With transition-state theory on optB88-vdW//r²SCAN+rVV10 (no better than guessing on published processes), we obtain for the initial uptake of RuO4 after the inhibitor CF3COOH (100 Pa; a full layer wherever it stays) on bare (100)-oriented TiN relative to amorphous Si₃N₄ with surface group densities of 4.3 nm⁻² for NH₂ and 4.3 nm⁻² for NH (precursor pressure at the surface 10 Pa) (remark: r2SCAN+rVV10 missed its lab check on sticking probabilities; first steps on ideal surfaces, not a film's selectivity; one patch of a glass that a learned potential made; the slab has a lower form; this approach missed its lab check on selectivity; uptake on Si3N4 is rough; uptake on TiN(100) is rough) a log₁₀ of the uptake selectivity ratio, TiN(100) over Si₃N₄, at 150 °C of 14.0 and a log₁₀ of the uptake selectivity ratio, TiN(100) over Si₃N₄, at 250 °C of 11.1.